Calculated properties

* anatase polymorph of TiO₂ with 1 Sc and 1 V incorporated substitutionally at Ti sites for every 16 formula units, most stable configuration found, fully relaxed cell, P1 symmetry, ideal anatase axes with a ≤ b: DFT (PBEsol) (remark: the same calculation in PBEsol on the r2SCAN+rVV10 structure missed its lab check) optical permittivity along a 6.73, optical permittivity along b 6.57, optical permittivity along c 6.22
* gaseous Ni(CO)(PH3), name: carbonyl(phosphine)nickel: r2SCAN-D4//ωB97X-D3(BJ) (remark: not checked against measurements; the double hybrid and the other functionals disagree) vertical ionization energy 7.34 eV, adiabatic ionization energy 7.25 eV